DFT results

At the DFT (r2SCAN) level, AlPt6Mo (space group #123) shows a mean Bader charge (Mo) of 1.28 e, a mean Bader charge (Pt) of -0.56 e and a mean Bader charge (Al) of 2.10 e.
At the DFT (r2SCAN) level, Ga3RuMg2 (space group #63) shows a mean Bader charge (Mg) of 1.58 e, a mean Bader charge (Ru) of -1.44 e and a mean Bader charge (Ga) of -0.58 e.
At the r2SCAN+rVV10 level, HfAgCsSe3 (space group #11) shows a mean Bader charge (Cs) of 0.80 e, a mean Bader charge (Ag) of 0.19 e, a mean Bader charge (Hf) of 2.10 e and a mean Bader charge (Se) of -1.03 e.
At the DFT (r2SCAN) level, Zn2ZrGe2 (space group #63) shows a mean Bader charge (Zr) of 1.47 e, a mean Bader charge (Zn) of 0.02 e and a mean Bader charge (Ge) of -0.76 e.